{"formula": "monoclinic MoAs2 (molybdenum diarsenide)", "sg": "C2/m", "case": "strained +4.5% in shear between [001] and [010]", "xc": "GGA-PBEsol", "remark": "without LO-TO splitting", "ω_max(Γ) [cm-1]": 309}
{"formula": "monoclinic BaP3", "sg": "C2/m", "xc": "HSE", "remark": "without LO-TO splitting", "ω_max(Γ) [cm-1]": 466}
{"formula": "orthorhombic WO2Cl2 (tungsten(VI) dichloride dioxide)", "sg": "Pmc2_1", "case": "-1% (100) biaxial strain", "xc": "r2SCAN+rVV10", "remark": "without LO-TO splitting", "ω_max(Γ) [cm-1]": 1019}
{"formula": "orthorhombic Al3GaN3P", "sg": "Amm2", "xc": "BEEF-vdW", "remark": "without LO-TO splitting", "ω_max(Γ) [cm-1]": 576}
{"formula": "TiSi", "sg": "Cmcm", "xc": "GGA-PBEsol", "remark": "without LO-TO splitting", "ω_max(Γ) [cm-1]": 463}
{"formula": "Y4AsP2Te", "sg": "Cmmm", "xc": "MACE-MPA-0 (machine-learned potential)", "remark": "without LO-TO splitting", "ω_max(Γ) [cm-1]": 254}
{"formula": "tetragonal Ga3InP2Sb2", "sg": "P-4m2", "xc": "HSE", "remark": "without LO-TO splitting", "ω_max(Γ) [cm-1]": 333}
{"formula": "GaAlP2", "sg": "P3m1", "xc": "PET-OMAD-S (machine-learned potential)", "remark": "without LO-TO splitting", "ω_max(Γ) [cm-1]": 430}